First-principles data

compound & system & theory & remark & log10 of the backward rate constant in s⁻¹ (300 °C, per site at unit coverages) \\
\hline
reaction Ru(C6H6)(tmm)* → Ru(cyclo[CCHCHCHCHCH])(tmm)* + H* on Ru(0001) & tmm: trimethylenemethane & harmonic transition-state theory on r²SCAN+rVV10//rev-vdW-DF2 & the same calculation in rev-vdW-DF2 missed its lab check on barriers; an adsorbate's ring lies on the surface, and has nearly left its metal & -24.2 \\
reaction Rh(acac)(cod)* → Rh(cyclo[CCH2CH2CHCHCH2CH2CH])(acac)* + H* on Rh(211) & acac: acetylacetonate, cod: 1,5-cyclooctadiene & harmonic transition-state theory on rev-vdW-DF2 & this method missed its lab check on barriers; an adsorbate's ring lies on the surface, and has nearly left its metal & 6.2 \\